1. CaAuZn₂Pb in No. 107: HSE (remark: doubtful: the k-mesh, or the interpolation on it, may be too coarse) elastic constant C11 30.26 GPa, elastic constant C12 67.42 GPa, elastic constant C13 58.82 GPa, elastic constant C33 55.66 GPa
2. CsCl-type InLa in No. 221: PET-OMAD-S (machine-learned potential) elastic constant C11 37.36 GPa, elastic constant C12 57.02 GPa, elastic constant C44 28.50 GPa
3. TiRh₂In in No. 123: GGA-PBEsol (remark: doubtful: the cell is unstable against strain in DFT) elastic constant C11 202.5 GPa, elastic constant C12 222.3 GPa, elastic constant C13 160.1 GPa, elastic constant C33 237.7 GPa, elastic constant C44 74.08 GPa
4. Li3Au4Zn in P4/mmm: PET-MAD-S 1.6 (machine-learned potential) elastic constant C11 66.85 GPa, elastic constant C12 72.64 GPa, elastic constant C13 65.84 GPa, elastic constant C33 105.0 GPa, elastic constant C44 35.16 GPa
5. YInSc₂Te₂ in No. 99: GGA-PBEsol (remark: doubtful: the cell is unstable against strain in DFT) elastic constant C11 50.16 GPa, elastic constant C12 68.17 GPa, elastic constant C13 47.02 GPa, elastic constant C33 91.73 GPa, elastic constant C44 -90.76 GPa
6. Y₂PdZnO₆ in No. 148: MACE-MPA-0+D3(BJ) (machine-learned potential) elastic constant C11 225.1 GPa, elastic constant C12 168.5 GPa, elastic constant C13 63.58 GPa, elastic constant C33 94.39 GPa, elastic constant C44 16.36 GPa
7. MoRuCu in No. 107: GGA-PBEsol (remark: doubtful: the cell is unstable against strain in DFT) elastic constant C11 253.8 GPa, elastic constant C12 297.6 GPa, elastic constant C13 198.6 GPa, elastic constant C33 378.3 GPa, elastic constant C44 133.4 GPa
8. NiAuIn2 in R3m: PET-OMat-S (machine-learned potential) elastic constant C11 49.80 GPa, elastic constant C12 55.78 GPa, elastic constant C13 68.85 GPa, elastic constant C33 107.7 GPa, elastic constant C44 6.28 GPa
9. VRh in No. 221: BLYP (remark: doubtful: the cell is unstable against strain in DFT) elastic constant C11 133.8 GPa, elastic constant C12 199.6 GPa, elastic constant C44 69.69 GPa
10. NbRhCu in No. 107: PET-OMat-S (machine-learned potential) (remark: doubtful: the cell is unstable against strain in DFT) elastic constant C11 193.1 GPa, elastic constant C12 207.1 GPa, elastic constant C13 138.8 GPa, elastic constant C33 317.7 GPa, elastic constant C44 81.99 GPa
11. KAg2CuO2 in I4/mmm: SOGGA (remark: doubtful: the cell is unstable against strain in DFT) elastic constant C11 4.40 GPa, elastic constant C12 176.8 GPa, elastic constant C13 43.39 GPa, elastic constant C33 121.1 GPa, elastic constant C44 -23.73 GPa
12. WAgGa₂ in No. 123: HSE (remark: doubtful: the cell is unstable against strain in DFT) elastic constant C11 224.8 GPa, elastic constant C12 78.03 GPa, elastic constant C13 117.2 GPa, elastic constant C33 291.4 GPa, elastic constant C44 54.28 GPa